DFT results

Q: What does r²SCAN+rVV10 give for a (010)-oriented orthorhombic BeCdTe₂ surface (Pna2₁, No. 33)?
A: The ionization potential (IP) is 5.53 eV.

Task: estimate the r2SCAN result for a (111)-oriented C-type lutetium sesquioxide surface.
Answer: ionization potential (IP) 5.67 eV

Task: estimate the r²SCAN+rVV10 result for a (011̄2)-oriented rhombohedral ordered Sn₀.₅Si₀.₅F₃ surface (R3̄, No. 148).
Answer: ionization potential (IP) 8.02 eV

Task: estimate the r2SCAN result for a (010)-oriented orthorhombic GeB₄O₇ surface (Pmn2₁, No. 31).
Answer: ionization potential (IP) 7.49 eV

Q: What does r²SCAN+rVV10 give for a (001)-oriented monoclinic Sc₂CuTlS₄ surface (P2/m, No. 10)?
A: The ionization potential (IP) is 4.02 eV.

Task: estimate the r²SCAN+U+rVV10 result for the (101̄) surface of triclinic lithium dimolybdate (Li₂Mo₂O₇) (P1̄, No. 2).
Answer: ionization potential (IP) 7.50 eV

Task: estimate the r²SCAN+rVV10 result for a (010)-oriented orthorhombic CsCd₂F₅·2H₂O surface (Immm, No. 71).
Answer: ionization potential (IP) 6.90 eV

Q: What does r²SCAN+rVV10 give for a (110)-oriented TlSe-type In₀.₅Ga₀.₅Te surface?
A: The ionization potential (IP) is 4.30 eV.

Q: What does r²SCAN+U give for a (0001)-oriented trigonal MnMgTeO₆ surface (P312, No. 149)?
A: The ionization potential (IP) is 8.64 eV.

Task: estimate the r2SCAN result for the (101̄4) surface of calcite (calcium carbonate).
Answer: ionization potential (IP) 6.18 eV

Q: What does r2SCAN give for the (100) surface of LiBC (Cmce)?
A: The ionization potential (IP) is 2.12 eV.

Task: estimate the r²SCAN+rVV10 result for a (0001)-oriented trigonal Mo₂Sc₃Bi₃Se₁₃ surface (P312, No. 149).
Answer: ionization potential (IP) 6.55 eV

Task: estimate the r²SCAN+rVV10 result for a (100)-oriented tetragonal In₂TeS₄ surface (I4/m, No. 87).
Answer: ionization potential (IP) 6.32 eV

Q: What does r2SCAN give for a (001)-oriented tetragonal InHg₂NaS₄ surface (I4̄2m, No. 121)?
A: The ionization potential (IP) is 6.32 eV.

Task: estimate the r2SCAN result for the (20-1) surface of Zr2ON2 (C2/m).
Answer: ionization potential (IP) 6.14 eV

Task: estimate the r²SCAN+rVV10 result for a (001)-oriented anti-Ruddlesden–Popper Ca₄As₂O surface.
Answer: ionization potential (IP) 3.60 eV

Q: What does r²SCAN+rVV10 give for a (130)-oriented tetragonal La₅Se₄S₄ surface (I4̄, No. 82)?
A: The ionization potential (IP) is 5.03 eV.

Q: What does r2SCAN give for a (105)-oriented monoclinic ordered Mg₀.₃Zn₀.₇F₂ surface (P2/m, No. 10)?
A: The ionization potential (IP) is 8.52 eV.

Q: What does r2SCAN give for a (101)-oriented monoclinic SrHfAs₂O₈ surface (C2/m, No. 12)?
A: The ionization potential (IP) is 7.40 eV.

Task: estimate the r2SCAN result for a (102)-oriented tetragonal ordered InAs₀.₂₅P₀.₇₅ surface (I4̄2m, No. 121).
Answer: ionization potential (IP) 5.32 eV

Q: What does r2SCAN give for the (0001) surface of CaHfO3 (R-3)?
A: The ionization potential (IP) is 4.30 eV.

Task: estimate the r²SCAN+rVV10 result for a (100)-oriented tetragonal ScBa₂SbO₃ surface (P4/nmm, No. 129).
Answer: ionization potential (IP) 2.39 eV

Task: estimate the r2SCAN result for the (001) surface of Cu2CdGeO4 (P2/c).
Answer: ionization potential (IP) 4.56 eV

Q: What does r2SCAN give for the (101) surface of orthorhombic stannous telluride (SnTe) (Pnma, No. 62)?
A: The ionization potential (IP) is 4.51 eV.